{"compound": "ordered Mg0.2Zn0.8O", "space_group": "R3m", "method": "DFT (PBE)", "C13 [GPa]": 80.40, "C33 [GPa]": 214.4, "C44 [GPa]": 36.03}
{"compound": "CoNiIn2", "space_group": "P4/mmm", "method": "DFT-LDA", "C13 [GPa]": 150.2, "C33 [GPa]": 183.7, "C44 [GPa]": 86.21, "largest on-site spin moment [μ_B]": 0.428, "Hill-averaged Poisson ratio": 0.359}
{"compound": "Ti2PtNiGe2", "space_group": "R3m", "method": "DFT (PBEsol)", "C13 [GPa]": 105.3, "C33 [GPa]": 286.5, "C44 [GPa]": 70.35, "Hill-averaged Poisson ratio": 0.304, "longitudinal wave speed cL in a polycrystal [km/s]": 5.514, "polycrystalline transverse sound velocity [km/s]": 2.924}
{"compound": "BiSbSTe2", "space_group": "R3m", "method": "PBE+D3(BJ)", "C13 [GPa]": 27.37, "C33 [GPa]": 48.47, "C44 [GPa]": 33.69}
{"compound": "TiVO4", "space_group": "P-421m", "method": "DFT (PBEsol)", "C13 [GPa]": 161.1, "C33 [GPa]": 458.0, "C44 [GPa]": 119.2, "largest on-site spin moment [μ_B]": 0.720}
{"compound": "SnSi5C6", "space_group": "P3m1", "method": "GFN1-xTB (tight binding)", "C13 [GPa]": 82.40, "C33 [GPa]": 425.4, "C44 [GPa]": 96.86}
{"compound": "ordered Sc0.8In0.2N", "space_group": "R-3m", "method": "DFT (PBEsol)", "C13 [GPa]": 101.4, "C33 [GPa]": 406.3, "C44 [GPa]": 120.9, "Hill-averaged Poisson ratio": 0.225}
{"compound": "ordered W0.5Mo0.5Te2", "space_group": "P-6m2", "method": "rev-vdW-DF2", "C13 [GPa]": 11.83, "C33 [GPa]": 46.76, "C44 [GPa]": 20.83, "Hill-averaged Poisson ratio": 0.185}